According to r2SCAN+rVV10, AlMe3 adsorbed on β-Si3N4(0001) with 6.0 Si-H and 6.0 NH per nm² (associative (non-dissociative) adsorption at 0.67 nm⁻²) has a minimum Al-N distance between adsorbate Al and surface N of 2.19 Å and a largest-magnitude change in Al-C bond length on adsorption (signed) of 0.032 Å. According to harmonic transition-state theory on RPBE//rev-vdW-DF2, the reaction Ir(acac)(CO)2* + O* → Ir(acac)(CO)* + CO2* on Ir(111) precovered with 5.0 O per nm² (1.61 nm² cell, acac: acetylacetonate) (remark: the barrier may be too high, as the path starts above the reactants' lowest state; the barrier may be too low, as DFT didn't follow the whole path; DFT didn't follow the whole path; may be too fast, as any rise to the separated fragments isn't counted) has a lg(kf/s⁻¹) at 200 °C, site-normalised, unit coverages of -12.9, a lg(kf/s⁻¹) at 300 °C, site-normalised, unit coverages of -8.7 and a lg(kf/s⁻¹) at 400 °C, site-normalised, unit coverages of -5.7. At the HSE06 on r2SCAN+rVV10 geometries level, Y-doped tetragonal (P42/nmc) Hf0.5Zr0.5O2 with Y on 12.5% of cation sites and compensating vacancies on 3.12% of O sites (polar-phase (111) in-plane lattice, ε∥ = +2%, this phase in its lowest-energy epitaxial orientation, single quasirandom Hf14Zr14Y4O62 supercell) (remark: not checked against measurements; the tetragonal cell is distorted, and is tetragonal only on average) shows a calculated band-gap energy (counting any defect levels) of 5.42 eV. At the r2SCAN+rVV10 level, a lone Ru ad-atom on Os(0001) (remark: functionals disagree on its spin) shows a d_min(adatom–Os) at the saddle point of the lowest-energy hopping path of 2.41 Å, an elevation above the unadsorbed surface's outermost atom at the activated state of the easiest hop of 1.94 Å, a Bader charge at the transition state of the lowest-barrier hop of 0.12 e and an adatom local spin magnetic moment, magnitude, by Hirshfeld analysis at the saddle of the minimum-barrier hop of 2.04 μ_B. According to HSE06-D3(BJ)//r2SCAN+rVV10, the reaction AsH3(g) → AsH2* + H* (dissociative adsorption; AsH2 goes to the Si atom and H to the C atom) at the two atoms of one dimer (bare Si and bare C) on clean Si(001)-2×1 (2.36 nm² cell) (remark: r2SCAN+rVV10 missed its lab check on barriers) has an activation energy from the adsorbed state of 0.65 eV, a ΔE‡ measured from the infinitely separated reactants of -0.27 eV and an Ea,rev of 2.51 eV. At the LDA on rescaled PBEsol geometries level, the close-packed A-step edge (square microfacet) on the (111) face of cobalt disilicide (CoSi2) (CaF2 type, unreconstructed, intact Si-Co-Si terrace layer, step height 1 layer, vicinal plane (112), terrace width 8.7 Å, 3rd lowest-energy edge (PBEsol, midpoint μ), min. CN = 4 at Co, ΔN_Si = −1 per period vs. bulk + terraces) (remark: the same calculation in r2SCAN+rVV10 missed its lab check) shows an E_step per period (μ halfway between the pure-element limits) of 1637 meV, a step energy per unit length at chemical potentials midway between the pure-element limits of 437.8 meV/Å, a cobalt-rich step-edge formation energy per repeat (μ_Co at its pure-element value) of 1175 meV and a silicon-rich step-edge formation energy per repeat (μ_Si at its pure-element value) of 2098 meV. According to HSE06 ΔSCF on r2SCAN+rVV10 geometries, a Hf atom (in C6H16HfN2; bonded to 2 N, and to 3 O of the surface) of the adsorbed product of the step O-H* + O-Hf(NEtMe)3* → (O)2Hf(NEtMe)2* + HNEtMe (earlier: Hf(NEtMe)4 binds at O-H and loses NEtMe as HNEtMe) on OH-terminated m-HfO2(001) (7.6 bridging OH nm⁻²) (areal coverage of 0.95 per square nanometer) (remark: not checked against measurements; the product may have lower forms; less sure for a transition metal in a compound) has a Hf 4f7/2 binding energy shift relative to Hf bonded to 4 N in gas-phase Hf(NEtMe)4 of 0.73 eV. According to transition-state theory on rev-vdW-DF2//r2SCAN+rVV10 (no better than guessing on published processes), the initial uptake of tricarbonyl(trimethylenemethane)ruthenium after the inhibitor butylphosphonic acid (100 Pa; a layer with a one-molecule gap in each cell wherever it stays) on bare TiN(100) versus amorphous SiO2 with 4.1 OH per nm² (precursor at 10 Pa) (remark: this method missed its lab check on sticking probabilities; first steps on ideal surfaces, not a film's selectivity; one patch of a glass that a learned potential made; the reference surface relaxed to a lower form; the slab has a lower form; this approach missed its lab check on selectivity; uptake on SiO2 may be too high; uptake on TiN(100) may be too low) has a log₁₀(r(TiN(100))/r(SiO2)), T = 150 °C of -32.3, a log₁₀(r(TiN(100))/r(SiO2)), T = 250 °C of -26.3 and a log₁₀(r(TiN(100))/r(SiO2)), T = 350 °C of -22.2. At the PBEsol level, 12.5 cat.% Gd + 6.25 cat.% Ce co-doped tetragonal HfO2 (P42/nmc) with compensating O vacancies on 3.12% of O sites (0 GPa, Hf26Gd4Ce2O62 quasirandom supercell, single configuration) (remark: the same calculation in r2SCAN+rVV10 missed its lab check; the tetragonal cell is distorted, and is tetragonal only on average) shows a mean static dielectric constant at fixed strain of 29.6, a lowest principal static dielectric constant at constant strain of 27.4, an ε2^S (static, ε1^S ≤ ε2^S ≤ ε3^S, principal values) of 28.6 and a maximum principal static dielectric constant, strain-clamped of 32.7. At the HSE06 on r2SCAN+rVV10 geometries level, the 180° polarization domain wall on (11-20) in wurtzite-structure ZnO (a-plane (armchair) inversion domain boundary, -2% basal-plane biaxial strain) (remark: not checked against measurements) shows a domain wall formation energy (DWE) of 186.6 mJ/m² and a domain-wall sideways-motion barrier per unit area (entire wall advancing one step) of 167.0 mJ/m². According to harmonic transition-state theory on RPBE//rev-vdW-DF2, the conversion of adsorbed MoO(NH2) to adsorbed Mo(NH)(OH) on Mo/N-terminated β-Mo2N(001) (remark: a much lower path may exist) has a lg(k_fwd/s⁻¹) at 200 °C of -14.4, a lg(k_fwd/s⁻¹) at 300 °C of -9.6, a lg(k_fwd/s⁻¹) at 400 °C of -6.3 and a log10(k_rev/s⁻¹) at 300 °C of -4.9. At the rev-vdW-DF2//r2SCAN+rVV10 level, the reaction Br* + H* → HBr(g) (recombinative desorption) at neighbouring atoms of two dimers in one row (Si-Br and Ge-H) on otherwise H-covered Si(001)-2×1 (2.36 nm² cell) (remark: not checked against measurements) shows a net reaction energy to the desorbed, separated products of 2.81 eV.